Task: estimate the r2SCAN+rVV10 shifted to the HSE06 gap result for C4H10N8O6Sr [#2].
Answer: refractive index at 589 nm (at 30° from a) 1.50, refractive index at 589 nm (at 49° from c) 1.79 and refractive index at 589 nm (at 45° from c) 2.16

Q: What does DFT (r2SCAN) give for Pt2PdRh4 [#166]?
A: The states at the Fermi level is 1.46 per eV per atom.

Task: estimate the r2SCAN+rVV10 shifted to the HSE06 gap result for C6H10CuN2O6S [#2].
Answer: refractive index at long wavelengths 1.64, electronic permittivity 2.69, refractive index at 589 nm 1.66, birefringence at long wavelengths 0.204, birefringence at 589 nm 0.213 and Abbe number 39

Q: What does DFT (r2SCAN) give for Cr2ScLiO8 [#119]?
A: The mean Bader basin volume (Li) is 3.4 Å³, the mean Bader basin volume (Sc) is 8.4 Å³, the mean Bader basin volume (Cr) is 6.9 Å³ and the mean Bader basin volume (O) is 14.1 Å³.

Task: estimate the DFT (r2SCAN) result for ordered LaGa0.8Al0.2 [#123].
Answer: volume 27.0 Å³/atom

Q: What does DFT (r2SCAN) give for LaAcCuS4 [P21/m]?
A: The interband ε2 (0.5 eV) is 0.00, the interband ε2 (0.75 eV) is 0.03, the interband ε2 (1 eV) is 0.27, the interband ε2 (1.25 eV) is 0.85, the interband ε2 (1.5 eV) is 0.92 and the interband ε2 (2 eV) is 1.2.

Q: What does DFT (r2SCAN) give for In4FeY [#63]?
A: The states at the Fermi level per eV per atom of its element (Y 4d) is 0.56, the states at the Fermi level per eV per atom of its element (Fe 3d) is 1.04, the states at the Fermi level per eV per atom of its element (In 5s) is 0.060 and the states at the Fermi level per eV per atom of its element (In 5p) is 0.25.

Task: estimate the DFT (r2SCAN) result for Mg2SrCs3H9 [#164].
Answer: electrons per atom (filled shells, Cs 5p) 6.0, band centre from the valence band top (filled shells, Cs 5p) -7.38 eV, electrons per atom (filled shells, H 1s) 1.6 and band centre from the valence band top (filled shells, H 1s) -1.10 eV

Q: What does DFT (r2SCAN) give for MgPdCuGe [F-43m]?
A: The interband ε2 (0.5 eV) is 43, the interband ε2 (0.75 eV) is 22, the interband ε2 (1 eV) is 10, the interband ε2 (1.25 eV) is 5.5, the interband ε2 (1.5 eV) is 3.3 and the interband ε2 (2 eV) is 12.

Q: What does DFT (r2SCAN) give for ZnAgLaSr [#99]?
A: The formation energy is -0.26 eV/atom.

Q: What does DFT (r2SCAN) give for ScHfIr6 [P4/mmm]?
A: The elastic constant (C11) is 514 GPa, the elastic constant (C12) is 107 GPa, the elastic constant (C13) is 223 GPa, the elastic constant (C33) is 405 GPa, the elastic constant (C44) is 202 GPa and the elastic constant (C66) is 91.6 GPa.

Q: What does r2SCAN+rVV10 shifted to the HSE06 gap give for YSrRbCl6 [#163]?
A: The refractive index at long wavelengths is 1.61, the electronic permittivity is 2.59, the refractive index at 589 nm is 1.63, the birefringence at long wavelengths is 0.016, the birefringence at 589 nm is 0.017 and the Abbe number is 45.

Task: estimate the r2SCAN + spin-orbit coupling result for AuSrBaP [#216].
Answer: valence spin splitting 0.00 meV and conduction spin splitting 1 meV

Q: What does DFT (r2SCAN) give for SnZr3N [#63]?
A: The states at Fermi level with spin-orbit coupling is 0.39 per eV per atom.

Task: estimate the DFT (r2SCAN) result for V3Mn [Pm-3n].
Answer: calculated band gap 0.00 eV

Task: estimate the DFT (r2SCAN) result for spinel cadmium gallate [#227].
Answer: distance to the next valence band 0.00 eV

Task: estimate the DFT (r2SCAN) result for GaPt6Sb [#123].
Answer: shear modulus 55.4 GPa, Young's modulus 153 GPa, Poisson ratio 0.39, density 17.9 g/cm³, hydrostatic bulk modulus 224 GPa and universal anisotropy index 0.19

Task: estimate the DFT (r2SCAN) result for LuSeO3F [#11].
Answer: mean Bader basin volume (Lu) 11.7 Å³, mean Bader basin volume (Se) 18.2 Å³, mean Bader basin volume (O) 16.0 Å³ and mean Bader basin volume (F) 17.4 Å³

Task: estimate the r2SCAN shifted to the HSE06 gap + spin-orbit coupling result for PaAcBa2As4 [#10].
Answer: refractive index at 589 nm (at 39° from a) 3.16, refractive index at 589 nm (along b) 3.22 and refractive index at 589 nm (at 20° from c) 3.24

Q: What does DFT (r2SCAN) give for Ga3Ir4MgSr2 [#115]?
A: The reflectance (450 nm) is 53 %, the reflectance (550 nm) is 55 %, the reflectance (633 nm) is 55 % and the reflectance (650 nm) is 55 %.

Q: What does r2SCAN+rVV10 give for AgGdSrSe2S [#63]?
A: The calculated least direct gap is 2.17 eV.

Q: What does DFT (r2SCAN) give for KAu3Sn3 [Pmmn]?
A: The formation energy is -0.27 eV/atom.

Task: estimate the DFT (r2SCAN) result for PdFe4Nb [#216].
Answer: site moments (Nb) -0.90 μB, site moments (Fe) 2.62 μB and site moments (Pd) 0.21 μB

Task: estimate the DFT (r2SCAN) result for Co4Fe3Si [#139].
Answer: formation energy -0.30 eV/atom